DFT results

Q: What does SOGGA give for Zr4Ta4CuAu3 [I4mm, No. 107]?
A: The density of states within about 0.4 eV of the Fermi level is 0.809 states/eV per atom.

Task: estimate the DFT (PBEsol) result for Cu3Rh [Immm].
Answer: density of states within about 0.4 eV of the Fermi level 0.874 states/eV per atom and highest zone-centre vibration of the computed cell 256.9 cm⁻¹

Task: estimate the DFT (PBEsol) result for Au6As3Te2Se [Cm, No. 8].
Answer: density of states within about 0.4 eV of the Fermi level 0.436 states/eV per atom

Task: estimate the DFT (PBEsol) result for Hf4ZrTiN4 [P2/m, No. 10].
Answer: density of states within about 0.4 eV of the Fermi level 0.495 states/eV per atom, shear modulus (Hill average) 127.7 GPa, Young's modulus (Hill average) 318.4 GPa, highest zone-centre vibration of the computed cell 560.1 cm⁻¹, energy of mixing from Hf2ZrN2 and Hf2TiN2 in the R-3m structure 12.17 meV/atom and Poisson's ratio (Hill average) 0.247